ordered HfS$_{1.2}$Se$_{0.8}$ [C2/m, no. 12], two-dimensional structure, 1L nanosheet
functional: optB88-vdW
CBM depth below vacuum: 5.22 eV

(100) orthorhombic perovskite CdSnO$_3$ surface, 11.2 Å slab
functional: r2SCAN
CBM depth below vacuum: 5.18 eV